Calculated properties

[HSE06 on r²SCAN geometries] low-density amorphous InGaZnO4 (4.75 g/cm³), In atom (bonded to 5 O; to 6 O without the defect; 2.65 Å from the defect) at an O vacancy holding one H (charge -1; as H on metal; the missing O was bonded to 2 In and 1 Ga; nearest metals Ga at 1.7 Å, In at 2.6 Å, Ga at 3.2 Å, Zn at 3.3 Å and In at 3.5 Å) (remark: such values missed their lab check, which had only other elements; a learned potential made the glass; it may ionize in a larger cell; metals trap two of the electrons, and in HSE06 such forms are almost never as stable as charge +1): quadrupole coupling C_Q of ¹¹⁵In = 359 MHz
[LAK on r²SCAN geometries] In2O3 in the amorphous state, In atom (bonded to 6 O at 2.10 to 2.27 Å), quenched structure 1, no defects (remark: such values missed their lab check, which had only other elements; a learned potential made the glass): quadrupole coupling C_Q of ¹¹⁵In = -78 MHz